Calculated properties

1. IGZO (space group P2/m), O self-interstitial, Ga and Zn ordered in rows, charge -1, spin 1/2, about Cs symmetry, nucleus: Zn with 5 O at 1.96 to 2.15 Å, 1.96 Å from the atom with the most spin, mean of 2 alike: HSE06 (remark: this charge is never the stable one; the state is in doubt) ⁶⁷Zn quadrupolar coupling constant CQ -17.4 MHz, asymmetry parameter of the electric-field-gradient (EFG) tensor 0.63, atomic spin population (Voronoi partitioning) -0.007 electrons, s contribution to the site's PAW-sphere spin magnetisation -0.005 electrons, Np↑ − Np↓ in the atom's PAW sphere -0.006 electrons, d-projected spin magnetization within the atom's PAW sphere 0.004 electrons
2. wurtzite zinc(II) oxide (space group P63mc), pair made of a Mg atom occupying a Zn lattice site and a Zn vacancy, charge 0, spin 1, about C1 symmetry, nucleus: Zn with 4 O at 1.93 to 2.01 Å, 3.97 Å from the atom with the most spin: PBEsol on HSE06 geometries ⁶⁷Zn quadrupolar coupling constant CQ 8.56 MHz, atomic spin population (Voronoi partitioning) 0.019 electrons